Simulation summary

Sc4PtZnGa2 (space group R-3m) | DFT (r2SCAN) | colour CIELAB (L*): 74 | colour CIELAB (a*): 1 | colour CIELAB (b*): 1 | colour CIELAB (C*): 2